Computed values

Compound, Symmetry, Functional, Result
CuRh₂Hf, #225, SevenNet-l3i5 (machine-learned potential), shear modulus (Hill average) 40.27 GPa; Young's modulus (Hill average) 112.3 GPa; elastic constant C11 196.6 GPa; elastic constant C12 168.3 GPa; elastic constant C44 78.57 GPa; Poisson's ratio (Hill average) 0.395
InCuNi₂, #47, SevenNet-0 (machine-learned potential), shear modulus (Hill average) 29.39 GPa; Young's modulus (Hill average) 82.78 GPa; energy relative to the I4/mmm structure 46.37 meV/atom; Poisson's ratio (Hill average) 0.408; longitudinal speed of sound in a polycrystal 4.556 km/s; transverse speed of sound in a polycrystal 1.793 km/s